{"compound": "W solute at the bcc Mo Σ5 (001) twist grain boundary", "system": "one impurity atom per 0.99 nm²", "method": "RPBE", "remark": "the same calculation in r2SCAN missed its lab check", "segregation energy from a substitutional site in bulk Mo (negative if bound) (most stable site) [eV]": 0.03}
{"compound": "Ru(0001)/a-SiO₂/Ru(0001) (+1.1 O/nm²)", "system": "Si atom (bonded to 4 O at 1.62 to 1.67 Å; 5.0 Å into the amorphous SiO2 from the electrode's outer plane) in a stack", "method": "PBEsol ΔSCF on r²SCAN geometries", "remark": "atoms' shifts narrowly missed their lab check; one small model of the interface; the oxide's binding energies are probably too high", "core-level Si 2p binding energy (from the Fermi level, calibrated to one measured line) [eV]": 103.13}
{"compound": "gaseous Mo(cod)(CO)4", "system": "name: tetracarbonyl(1,5-cyclooctadiene)molybdenum", "method": "binary-encounter-Bethe (BEB) theory on Hartree-Fock orbitals with an ωB97M-V threshold", "remark": "not checked against measurements; Hartree-Fock's electronic state may differ from DFT's", "total electron-impact ionization cross section at 8 eV [Å²]": 0.208, "total electron-impact ionization cross section at 10 eV [Å²]": 1.28, "total electron-impact ionization cross section at 12 eV [Å²]": 2.67, "total electron-impact ionization cross section at 15 eV [Å²]": 5.08, "total electron-impact ionization cross section at 20 eV [Å²]": 10.9, "total electron-impact ionization cross section at 30 eV [Å²]": 21.4}
{"compound": "aqueous etch step in which acetic acid breaks the Mo-O bond of the MoO₃ model cluster MoO₂(OH)-OMoO₂OH", "system": "3 additional explicit H₂O, etchant at 1 mol L⁻¹, path starting with binding of the new group at the metal center", "method": "LC-ωPBE-D3(BJ)/SMD//B3LYP-D4", "remark": "this method missed its lab check; rough, as its top isn't a saddle; B3LYP-D4 and ωB97M-V disagree, so the saddle may be misplaced; the metal has fewer neighbors than in many solids, so may react far more easily than its film; the metal may hold too few waters; ωB97M-V's barriers on metals are below measured ones; forms with a further bridge, which can be much lower, were left out", "Gibbs energy barrier at 25 °C (largest rise from the reactants or any minimum reached first) [kJ/mol]": 60.5, "log10 of the Eyring rate per bond in s⁻¹ (25 °C, 1 mol/L of etchant)": 2.2}
{"compound": "one Zn atom on free-standing graphene with a single C vacancy whose 3 rim atoms are replaced by N", "system": "where it lands", "method": "r²SCAN+rVV10", "Bader charge of Zn [e]": 0.66, "Hirshfeld moment of Zn [μB]": 0.74, "net spin moment [μB]": 1, "shortest Zn-N distance [Å]": 2.02}
{"compound": "monoclinic HfO₂", "space_group": "P2₁/c", "system": "interstitial C (Cᵢ), charge +1, spin 1/2, about C1 symmetry, nucleus: O with 4 Hf at 2.08 to 2.24 Å, 2.54 Å from the atom with the most spin", "method": "HSE06", "isotropic ¹⁷O hyperfine coupling a [MHz]": -18.0, "axial ¹⁷O hyperfine coupling b (A∥ = a + 2b) [MHz]": -3.09, "quadrupole coupling eQVzz/h of ¹⁷O [MHz]": -1.06, "field-gradient asymmetry η": 0.43, "net spin on the atom (in its Voronoi cell) [electrons]": 0.021, "net s spin on the atom (in its PAW sphere) [electrons]": 0.002}
{"compound": "gas-phase reaction ZnCl(SH) → ZnCl + SH", "method": "PBE0-D3(BJ)", "remark": "not checked against measurements", "bond dissociation enthalpy at 298 K [kJ/mol]": 342.0, "reaction entropy at 298 K and 1 bar [J/(mol K)]": 136}
{"compound": "the gas-phase dissociative ionization e⁻ + OsO2Cl → OsO2 + Cl⁺ + 2 e⁻", "method": "r²SCAN-D4//ωB97X-D3(BJ)", "remark": "not checked against measurements", "thermochemical threshold energy at 0 K [eV]": 17.27}
{"compound": "the gas-phase abstraction Ga(CH3)3 + OH → Ga(CH2)(CH3)2 + H2O", "method": "transition-state theory with Eckart tunneling on PBE0-D3(BJ)//ωB97X-D3(BJ)", "remark": "in ωB97M-V at 300 °C it's limited by collisions, so only an upper bound; overstated, as the saddle lies below the reactants", "log10 of the rate constant in cm³ molecule⁻¹ s⁻¹ (100 °C, high-pressure limit)": -9.2, "log10 of the rate constant in cm³ molecule⁻¹ s⁻¹ (200 °C, high-pressure limit)": -9.2, "log10 of the rate constant in cm³ molecule⁻¹ s⁻¹ (300 °C, high-pressure limit)": -9.2, "log10 of the rate constant in cm³ molecule⁻¹ s⁻¹ (400 °C, high-pressure limit)": -9.2}
{"compound": "Ir(111), with a quarter layer of O in fcc hollows (2×2)", "system": "Cl atom (bonded to Ir of the surface) of reacted PCl3 (split into Cl2P (on Ir and O) and Cl (on Ir)), coverage 0.98 per nm²", "method": "r²SCAN+rVV10", "remark": "other products may be lower", "bond length Cl-Ir (to the surface) [Å]": 2.30, "height above the adsorbate-free surface's top heavy atom [Å]": 1.1}
{"compound": "gaseous LaFCl2", "system": "name: dichlorofluorolanthanum", "method": "r²SCAN-D4//ωB97X-D3(BJ)", "vertical ionization energy [eV]": 10.52}
{"compound": "reaction of surface-bound MoO₂Cl₂ with one hydrogen adatom that leaves MoO₂Cl and HCl adsorbed on the Mo/N-terminated (001) face of beta-phase Mo₂N", "method": "harmonic transition-state theory on optB88-vdW//rev-vdW-DF2", "remark": "the same calculation in rev-vdW-DF2 missed its lab check on barriers; probably too high; only an estimate, as no saddle converged", "log10 of the forward rate constant in s⁻¹ (200 °C, per site at unit coverages)": -11.4, "log10 of the forward rate constant in s⁻¹ (300 °C, per site at unit coverages)": -6.8, "log10 of the forward rate constant in s⁻¹ (400 °C, per site at unit coverages)": -3.5, "log10 of the backward rate constant in s⁻¹ (300 °C, per site at unit coverages)": 11.8}
{"compound": "hydroxylated monoclinic ZrO2(-111), with 2.3 terminal OH, 2.3 bridging OH and 2.3 H2O per nm²", "system": "reaction O-H* + HfCl4 → O-HfCl3* + HCl (first ligand exchange), 1.33 nm² cell", "method": "rev-vdW-DF2//r²SCAN+rVV10", "remark": "r2SCAN+rVV10 missed its lab check on barriers; a higher saddle may lie on the way; a lower path may exist", "transition-state energy (relative to the separated reactants) [eV]": -1.04, "reverse barrier (from the adsorbed products) [eV]": 0.86}
{"compound": "amorphous InGaZnO4 (cooled at 3 K/ps)", "system": "O atom (neighbours Ga at 1.83 Å (which has 4 O), In at 2.20 Å (5 O), In at 2.26 Å (6 O), In at 2.42 Å (6 O); 3.34 Å from the defect) at an O vacancy (charge +1; the missing O was bonded to 2 In and 1 Ga; nearest metals In at 2.0 Å, Ga at 2.0 Å, In at 2.1 Å, Ga at 3.3 Å and Zn at 3.5 Å)", "method": "HSE06 on r²SCAN geometries", "remark": "not checked against measurements; a learned potential made the glass; it may ionize in a larger cell; this form is never the stable one in HSE06", "isotropic ¹⁷O hyperfine coupling [MHz]": -52.4, "principal ¹⁷O hyperfine value (smallest in size) [MHz]": -43.4, "principal ¹⁷O hyperfine value (middle in size) [MHz]": -43.8, "principal ¹⁷O hyperfine value (largest in size) [MHz]": -70.2}
{"compound": "splitting of the silicon–nitrogen bond of Si(OH)₂-NH in the Si(OH)₂NH(SiH₂NH) ring, a molecular model of silicon nitride, on reaction with HF in water", "system": "3 more waters included explicitly, 1 mol dm⁻³ etchant, proceeds directly with no adduct", "method": "ωB97M-V/C-PCM//B3LYP-D4", "remark": "this method missed its lab check; the change with temperature is unreliable; ωB97M-V's Si-N barriers are far below those from measured etch rates", "log10 of the Eyring rate per bond in s⁻¹ (80 °C, 1 mol/L of etchant)": 4.3}
{"compound": "a-SiO₂ with 4.1 surface OH sites per nm²", "system": "band of the Si-O stretch of OH bonded to Si (mixed with the motion of the slab's own bonds; the higher in wavenumber of 2 such; 2 modes per cell) at the reacting site before the step O-H* + O-Hf(C5H5)(NMe2)2* → (O)2Hf(C5H5)(NMe2)* + HNMe2 (earlier: HfCp(NMe2)3 binds at O-H and loses NMe2 as HNMe2), slab model with a cell area of 1.5 nm²", "method": "rev-vdW-DF2", "remark": "such values missed their lab check in r2SCAN+rVV10; one small patch, and a learned potential made the glass", "harmonic wavenumber (intensity-weighted mean) [cm-1]": 974}